First-principles data

[HISS+SOC] HfTaVC2 (space group C2, monoclinic): average volume per atom = 12.8 Å³/atom
[sX-LDA] Rb3InP2 (space group Ibam, orthorhombic), on the lattice of K3InP2: computed lowest direct bandgap = 1.036 eV
[PBEsol] Ru4RhAl (space group P-6m2, hexagonal): softest optical mode frequency at q = 0 (negative if unstable) = 72.76 1/cm, phonon contribution to the basal-plane electrical resistivity at 300 K = 17.28 μΩ-cm, ρc (phonon-limited, 300 K) = 74.12 μΩ-cm, electron-phonon coupling constant λ = 0.858, 300 K electron mean free path = 3.639 nm
[r2SCAN] Ba4Ge3O10 (space group I4/mmm), +1.5% uniaxial strain along [110]: softest optical mode frequency at q = 0 (negative if unstable) = 64.02 1/cm
[HSE06] NbVAu2 (space group P4/mmm, tetragonal), -1.5% biaxial strain in the (110) plane: computed E_gap = 0.00 eV
[PET-OMAD-S (machine-learned potential)] NaCuC2 (space group P4/mmm), -2% biaxial strain in the (110) plane: average volume per atom = 16.4 Å³/atom
[LAK] α-AgGaO2 (space group R-3m, rhombohedral), -3% biaxial strain in the (0001) plane, other dimensions held: energy relative to the unstrained structure = 26.59 meV atom⁻¹, mean biaxial stress (tension positive) = -11.58 GPa
[MACE-MPA-0 (machine-learned potential)] NaSr2AcTe2Se2 (space group P2/m, monoclinic): ΔEf = -1.73 eV atom⁻¹
[r2SCAN] CaMgSn (space group P4/nmm): cell parameter a = 4.624 Å, cell parameter along the c axis = 7.709 Å, volumetric mass density = 3.689 g/cm³, nearest-neighbor distance averaged over all atoms = 3.054 Å, average distance from Sn to its 9 nearest neighbors = 3.168 Å
[HSE06] Pd4S (space group P-42_1c, tetragonal): ΔEf = -0.34 eV atom⁻¹ [expt.: formation enthalpy = -67 kJ/mol (298 K)]
[r2SCAN] K3Sc3TeSe5 (space group Cm, monoclinic): directionally averaged hole effective mass (harmonic mean) = 0.408 m_e, maximum zone-centre vibrational frequency of the computational cell = 272.5 1/cm, mixing energy relative to KScSe2 and KScTe2 in the R-3m structure = 11.43 meV atom⁻¹
[r2SCAN] Rb2LiIrO6 (space group Fm-3m, cubic): CBM effective mass = 0.89 m_e
[PBEsol] Cs2OsO2F4 (space group C2/m, monoclinic), -1.2% uniaxial strain along [001] (remark: doubtful): mean high-frequency relative permittivity = 2.787, directionally averaged long-wavelength refractive index = 1.669
[rev-vdW-DF2] Zr2Nb2Pd (space group I4/mmm, tetragonal) (remark: doubtful: it includes the strain energy of another functional's geometry): ΔEf = -0.32 eV atom⁻¹
[evGW0@PBEsol] B4PAsSb2 (space group R3m, rhombohedral): computed lowest direct bandgap = 1.920 eV
[HSE06] MgNb2Ni3 (space group P4/mmm, tetragonal), +1.6% biaxial strain in the (001) plane, other dimensions held: computed E_gap = 0.00 eV
[HISS] Ag2MgGeS2Te2 (space group Fmm2, orthorhombic): average volume per atom = 26.7 Å³/atom
[PBEsol] ZnIn2S2Se2 (space group P1, triclinic), at 8 GPa: average volume per atom = 21.4 Å³/atom
[mTASK] InAl2P2As (space group I-4m2): CBM effective mass = 0.34 m_e
[r2SCAN] GaTaO4 (space group Cmmm, orthorhombic), +3% uniaxial strain along [100], other dimensions held: nearest-neighbor distance averaged over all atoms = 2.004 Å, shortest Ta–neighbor distance in the first coordination shell = 1.993 Å, maximum distance from Ta to its first-shell neighbors = 2.015 Å
[PBEsol] ordered MgSe0.75Te0.25 (space group Cm, monoclinic), +1% uniaxial strain along [010]: softest optical mode frequency at q = 0 (negative if unstable) = 45.80 1/cm, mean high-frequency relative permittivity = 5.010, directionally averaged long-wavelength refractive index = 2.238
[HSE06] Rb4H4TeSSe2 (space group Cm, monoclinic): computed lowest direct bandgap = 3.617 eV, directionally averaged hole effective mass (harmonic mean) = 1.048 m_e
[PET-OMat-S+D3(BJ) (machine-learned potential)] OsHBr6 (space group C2/m, monoclinic): ΔEf = -0.41 eV atom⁻¹
[MACE-MPA-0 (machine-learned potential)] Ca3CdO4 (space group Pmmm): isotropic shear modulus μ (Hill approximation) = 64.03 GPa, aggregate Young's modulus Y (VRH) = 160.1 GPa, Poisson's ratio from the Hill-averaged bulk and shear moduli = 0.250, longitudinal sound velocity vl (polycrystalline) = 6.598 km s⁻¹, polycrystalline transverse sound velocity = 3.809 km s⁻¹, Debye temperature from elastic wave velocities = 523.0 K
[PET-OMat-S (machine-learned potential)] In5AlN3P3 (space group P3m1, trigonal): average volume per atom = 20.0 Å³/atom
[HSE06] WN (space group P6_3/mmc, hexagonal) (remark: doubtful: it includes the strain energy of another functional's geometry): ΔE (vs. Cm phase) = 200.6 meV atom⁻¹
[r2SCAN] TaSi2C3 (space group P3m1), +2% uniaxial strain along [0001]: density of states within about 0.2 eV of the Fermi energy = 0.367 states/eV per atom, energy relative to the unstrained structure = 6.000 meV atom⁻¹, σ_uniaxial (tensile > 0) = 8.093 GPa
[PBEsol] NaAgSe (space group Cmme, orthorhombic): computed lowest direct bandgap = 2.273 eV
[PBEsol] SrPdCd4 (space group P-6m2, hexagonal): density of states within about 0.2 eV of the Fermi energy = 0.524 states/eV per atom, isotropic shear modulus μ (Hill approximation) = 23.75 GPa, aggregate Young's modulus Y (VRH) = 63.36 GPa, stiffness matrix element C11 = 84.45 GPa, stiffness matrix element C12 = 44.62 GPa, stiffness matrix element C13 = 50.85 GPa
[LDA] NbVMn2 (space group Fm-3m, cubic) (remark: without LO-TO splitting): maximum zone-center phonon frequency (no LO-TO splitting) = 283 1/cm
[r2SCAN] LiNbO2 (space group P63/mmc): ΔEf = -2.67 eV atom⁻¹
[rVV10] AgCuF6 (space group R-3): net spin moment = 0.00 Bohr magnetons per atom